Computed values

Calculations on Ag2MgCl2Br2 in Cmmm with r2SCAN yield a lowest optical phonon at the zone centre (negative if imaginary) of 41.03 cm⁻¹. Calculations on Cu6S5Se in C222 with HSE06 yield a calculated band gap of 0.00 eV.